{"formula": "2H-aluminium nitride", "case": "pair made of an yttrium dopant on an aluminum site and a lithium dopant on an aluminum site (YAl–LiAl)", "xc": "r2SCAN", "E_rel (lowest found at r = 4.37 Å, q = -2, zero at the nearest pair) [eV]": 0.09}
{"formula": "monoclinic HfO2", "sg": "P21/c", "case": "Nb on Hf's site next to a vacancy of O", "xc": "r2SCAN", "E_rel (lowest found at r = 3.57 Å, q = +3, zero at the nearest pair) [eV]": -0.02, "E_rel (lowest found at r = 3.73 Å, q = +3, zero at the nearest pair) [eV]": -0.05, "E_rel (lowest found at r = 3.92 Å, q = +3, zero at the nearest pair) [eV]": 0.02, "E_rel (lowest found at r = 4.28 Å, q = +3, zero at the nearest pair) [eV]": -0.09, "E_rel (lowest found at r = 4.52 Å, q = +3, zero at the nearest pair) [eV]": -0.07, "E_rel (lowest found at r = 4.77 Å, q = +3, zero at the nearest pair) [eV]": -0.07}
{"formula": "wurtzite GaN", "sg": "P63mc", "case": "As on N's site next to C on Ga's site", "xc": "r2SCAN", "remark": "As_N–C_Ga(+1) can rearrange into a lower defect; As_N–C_Ga can rearrange into a lower defect", "E_rel (lowest found at r = 3.23 Å, q = +1, zero at the nearest pair) [eV]": 2.43, "E_rel (lowest found at r = 3.73 Å, q = +1, zero at the nearest pair) [eV]": 1.93, "E_rel (lowest found at r = 3.74 Å, q = +1, zero at the nearest pair) [eV]": 1.78, "E_rel (lowest found at r = 4.54 Å, q = +1, zero at the nearest pair) [eV]": 1.44}
{"formula": "α-aluminium oxide", "sg": "R-3c, no. 167", "case": "pair made of a lanthanum dopant on an aluminum site and a germanium dopant on an aluminum site (LaAl–GeAl)", "xc": "r2SCAN", "E_rel (lowest found at r = 3.85 Å, q = +1, zero at the nearest pair) [eV]": 0.50}